Computed values

LaS2Y (R-3m, #166), (11-20) face, slab thickness = 5.9 Å / r²SCAN / mean NN distance: 2.740 Å / slab thickness d between the centres of the outermost atoms: 4.061 Å / separation of the closest pair of atoms: 2.633 Å
In2SeTe (P6_3mc, #186), atomically thin sheet, 1 monolayer / HSE06+D3 / mean NN distance: 2.739 Å / z_max − z_min of the atomic positions: 5.405 Å / unit-cell edge length a: 4.173 Å
PdV (P4/mmm, #123), (1 1 0) face, slab thickness = 7.5 Å / PBEsol / mean NN distance: 2.592 Å / slab thickness d between the centres of the outermost atoms: 5.630 Å / separation of the closest pair of atoms: 2.559 Å
Ag2Gd (I4/mmm, #139), (0 0 1) face, slab thickness = 13.9 Å / PBEsol / mean NN distance: 2.999 Å / slab thickness d between the centres of the outermost atoms: 12.45 Å / separation of the closest pair of atoms: 2.956 Å
S4Sb6Te5 (Cm, #8), atomically thin sheet, 1 monolayer / r²SCAN+D3(BJ) / mean NN distance: 2.781 Å / z_max − z_min of the atomic positions: 7.371 Å / unit-cell edge length a: 4.106 Å / b lattice parameter: 21.26 Å
F6RaRh (R-3m, #166), (11-20) face, slab thickness = 3.8 Å / r²SCAN / mean NN distance: 2.025 Å / slab thickness d between the centres of the outermost atoms: 2.614 Å / separation of the closest pair of atoms: 1.903 Å
I4In2Sr (C2/m, #12), (1 0 0) face, slab thickness = 18.2 Å / HSE06 / mean NN distance: 3.267 Å / slab thickness d between the centres of the outermost atoms: 17.03 Å / separation of the closest pair of atoms: 3.235 Å
LaMgSn (P4/nmm, #129), (1 0 0) face, slab thickness = 18.4 Å / r²SCAN / mean NN distance: 3.067 Å / slab thickness d between the centres of the outermost atoms: 16.75 Å / separation of the closest pair of atoms: 2.876 Å
Au2Sn3 (R-3c, #167), (11-20) face, slab thickness = 10.9 Å / r²SCAN / mean NN distance: 2.683 Å / slab thickness d between the centres of the outermost atoms: 9.656 Å / separation of the closest pair of atoms: 2.647 Å
Sb2Te5 (C2/m), sheet, 3 layers / rVV10 / mean NN distance: 2.961 Å / z_max − z_min of the atomic positions: 18.46 Å / average spacing between adjacent layers: 7.021 Å
CoI3 (C2/m, #12), atomically thin sheet, 3 layers thick / r²SCAN+rVV10 / mean NN distance: 2.590 Å / z_max − z_min of the atomic positions: 15.90 Å / average spacing between adjacent layers: 6.481 Å
ZrCo2P2 (I4/mmm), (100) surface, 3.7 Å film / PBEsol / mean NN distance: 2.261 Å / slab thickness d between the centres of the outermost atoms: 2.796 Å / separation of the closest pair of atoms: 2.138 Å
RhNi3 (Pm-3m), (111) surface, 8.2 Å film / PBEsol / mean NN distance: 2.485 Å / slab thickness d between the centres of the outermost atoms: 6.187 Å / separation of the closest pair of atoms: 2.478 Å
AcCuF6 (R-3m, #166), (11-20) face, slab thickness = 7.1 Å / HSE06 / mean NN distance: 1.981 Å / slab thickness d between the centres of the outermost atoms: 6.162 Å / separation of the closest pair of atoms: 1.869 Å
Ba3C3N3Rh (P6_3/m, #176), (0001) face, slab thickness = 11.5 Å / r²SCAN / mean NN distance: 1.761 Å / slab thickness d between the centres of the outermost atoms: 8.734 Å / separation of the closest pair of atoms: 1.227 Å
GaHfPdRu (I-4m2, #119), (1 0 0) face, slab thickness = 6.3 Å / r²SCAN / mean NN distance: 2.662 Å / slab thickness d between the centres of the outermost atoms: 4.438 Å / separation of the closest pair of atoms: 2.624 Å
Ca6NiSb2 (P-62m, #189), (10-10) face, slab thickness = 21.4 Å / r²SCAN / mean NN distance: 3.118 Å / slab thickness d between the centres of the outermost atoms: 19.91 Å / separation of the closest pair of atoms: 2.944 Å
Ga4Mn3 (R-3m, #166), (10-11) face, slab thickness = 10.6 Å / r²SCAN / mean NN distance: 2.521 Å / slab thickness d between the centres of the outermost atoms: 10.27 Å / separation of the closest pair of atoms: 2.499 Å
CNNb2 (Cmc2_1, #36), (1 1 0) face, slab thickness = 8.2 Å / r²SCAN / mean NN distance: 2.141 Å / slab thickness d between the centres of the outermost atoms: 7.123 Å / separation of the closest pair of atoms: 2.066 Å
N5Nb2Zr3 (C2/m, #12), (1 0 0) face, slab thickness = 18.4 Å / r²SCAN / mean NN distance: 2.172 Å / slab thickness d between the centres of the outermost atoms: 17.19 Å / separation of the closest pair of atoms: 2.016 Å
AuCuMgY, slab model of the (110) surface, around 7 angstroms thick, outermost gold swapped out for lithium / PBEsol / mean NN distance: 2.768 Å / z_max − z_min of the atomic positions: 6.907 Å / distance from a substituent to the closest unsubstituted atom of the slab: 2.829 Å
Cs2Ge3Te5 (C2/m), (010) surface, 6.5 Å film / r²SCAN / mean NN distance: 2.912 Å / slab thickness d between the centres of the outermost atoms: 5.426 Å / separation of the closest pair of atoms: 2.566 Å
MgCd4O5, (001) film, about 9 Å thick, with Zn for the outermost Cd / PBEsol / mean NN distance: 2.100 Å / z_max − z_min of the atomic positions: 6.718 Å / distance from a substituent to the closest unsubstituted atom of the slab: 2.006 Å
Co4Cu3 (R-3m, #166), (11-20) face, slab thickness = 3.7 Å / r²SCAN / mean NN distance: 2.344 Å / slab thickness d between the centres of the outermost atoms: 2.453 Å / separation of the closest pair of atoms: 2.196 Å